First-principles data

Crystal	Space group	Functional	Formation energy [eV per atom]
monoclinic CaAuO2 (calcium gold oxide)	C2/m	HSE06	-1.54
cubic Be5Pd intermetallic	F-43m	OFR2	-0.31